DFT results

Compound & Symmetry & Case & Functional & Remark & Result & experimental value \\
\hline
WTi3Mo2C6 (110) & C2/m, #12 & 8.6 Å thick & vdW-DF2 & - & workfunction 4.37 eV & - \\
Zr2Ta3Ir & P63/mmc & (10-10) surface, 14.3 Å film & PBEsol & - & workfunction 3.98 eV & - \\
ZnSe (zinc(II) selenide) & R3m, #160 & - & HSE06 & - & calculated max. energy gap near E_F 2.461 eV; calculated HOMO-LUMO energy gap ΔE_HL 2.461 eV & ZnSe (F-43m): band gap = 2.69 eV \\
CrClBr2 & C2/m, #12 & two-dimensional crystal, layer number N = 1 & LDA & - & calculated E_gap 1.36 eV & - \\
Sr2NbN3 & C2/c, #15 & point defect Ir_Nb, 1/4 substitution & HSE06 & doubtful & energy of substitution 5.82 eV & - \\
MgHgSe2 & Cm, #8 & - & HSE06 & - & calculated E_gap 1.48 eV & - \\
Ga3AlAsSb3 & P1, #1 & point defect Te_Sb (site 2 of 3), 1/12 substitution & PET-MAD-S 1.6 (machine-learned potential) & - & energy of substitution -0.18 eV & - \\
PtSSe & Cm, #8 & two-dimensional crystal, layer count 2 & HSE06+D3 & doubtful & CBM depth below vacuum 4.25 eV & - \\
KHBr2 (100) & I4/mcm, #140 & 14.5 Å thick & SCAN & - & CBM depth below vacuum 1.90 eV & - \\
SnPb2CdS4 & P4/mmm & - & r²SCAN & - & density ρ 6.527 g/cc; mean nearest-neighbour distance 2.908 Å; a 5.818 Å; lattice constant c 5.816 Å; average distance d_avg from Sn to the 6 nearest atoms 2.909 Å; average distance d_avg from Pb to the 6 nearest atoms 2.909 Å & - \\
Cd2SeTe & Pmm2, #25 & neutral point defect V_Cd (site 1 of 6), 24-atom cell, chemical potentials of the pure elements & PBEsol & - & defect formation enthalpy ΔH_f 3.22 eV & - \\
Fe4Pt2Pd2Ni & - & (100) thin film, thickness ≈ 11 Å, indices referred to the ordered cell & r²SCAN & - & magnetic moment per atom 1.64 Bohr magnetons per atom & - \\
V3Rh2 & I4/mmm, #139 & - & PBEsol & without LO-TO splitting & top zone-centre optical mode 324 cm^-1 & - \\
CaCu3Sn4O12 & Im-3, #204 & point defect Se_O, 1/24 substitution & r²SCAN & - & total magnetic moment per cell 6 μB; largest on-site spin moment 0.679 μB & - \\
Cs2K4IBr5 & Cmmm, #65 & - & AM05 & doubtful: it includes the strain energy of another functional's geometry & ΔH_mix relative to CsK2Br3 (I4/mmm) and CsK2I3 (I4/mmm) 15.31 meV/atom & - \\
CaCu4Si3 & P4/mmm, #123 & neutral point defect V_Cu, 32-atom cell, chemical potentials of the pure elements & PBEsol & - & defect formation enthalpy ΔH_f 1.36 eV & - \\